| Compound | Symmetry | System | Theory | Remark | Result |
|---|---|---|---|---|---|
| 3C-SiC | - | Mn in an interstitial position, charge +1, defect conc. 1E20 cm-3, w/o free-carrier scattering | HSE06 (partly with r2SCAN force constants) + T-matrix and Boltzmann transport | the same calculation in r2SCAN missed its lab check on dopants that give free carriers; the defect's scattering is probably a little low | average inverse phonon lifetime due to defects at 2 THz 0.31 ns⁻¹; average inverse phonon lifetime due to defects at 3 THz 1.8 ns⁻¹; average inverse phonon lifetime due to defects at 4 THz 6.3 ns⁻¹; average inverse phonon lifetime due to defects at 6 THz 34 ns⁻¹; average inverse phonon lifetime due to defects at 8 THz 94 ns⁻¹; average inverse phonon lifetime due to defects at 12 THz 110 ns⁻¹ |
| wurtzite ZnO | P63mc | interstitial Fe, charge +2, 4 unpaired electrons, no free-carrier scattering, 1e20 defects/cm³ | HSE06 (partly with r2SCAN force constants) + T-matrix and Boltzmann transport | the same calculation in r2SCAN missed its lab check on dopants that give free carriers; the defect's scattering is probably a little low; leaves out scattering by the defect's spin or reorientation | average inverse phonon lifetime due to defects at 1.5 THz 47 ns⁻¹; average inverse phonon lifetime due to defects at 2 THz 46 ns⁻¹; average inverse phonon lifetime due to defects at 3 THz 100 ns⁻¹; average inverse phonon lifetime due to defects at 4 THz 110 ns⁻¹ |